First-principles data

Task: estimate the r2SCAN+rVV10 result for the etch step (*NH)2(*O)SiF + HF(g) + HF(g) → (*NH)2SiF2 + *OH + HF(g) (HF breaking the Si-O back bond, with a second HF as the proton's relay; NH in place of two of the site's O neighbours) on α-cristobalite SiO2(101) with 4.9 single silanols per nm² (1.63 nm² cell) (remark: not checked against measurements).
Answer: total binding energy of the two coadsorbed reactants relative to the free molecules and surface (negative if bound) -1.44 eV, relative energy of the separated products (separated reactants = 0) -0.07 eV, ΔE$_{rxn}$ (separated reactants → separated products, best site found) -0.24 eV and energy of the adsorbed products relative to the separated reactants -0.62 eV